{"compound": "the reaction CH2CO* + O* → CHCO* + OH* on Ir(111)", "method": "rev-vdW-DF2", "C-H distance in the transition state (breaking bond) [Å]": 1.38, "H-O distance in the transition state (forming bond) [Å]": 1.23, "magnitude of the transition state's imaginary frequency (rigid slab) [cm-1]": 1402, "net Bader charge on the adsorbate in the transition state [e]": -0.80, "zero-point correction to the forward barrier [eV]": -0.17}
{"compound": "reaction CH3C(C)CCH2* + O* → CH3C(C)CCH* + OH* on the Ru(0001) surface", "method": "rev-vdW-DF2", "C-H distance in the transition state (breaking bond) [Å]": 1.47, "H-O distance in the transition state (forming bond) [Å]": 1.29, "magnitude of the transition state's imaginary frequency (rigid slab) [cm-1]": 1574, "net Bader charge on the adsorbate in the transition state [e]": -1.53, "zero-point correction to the forward barrier [eV]": -0.16}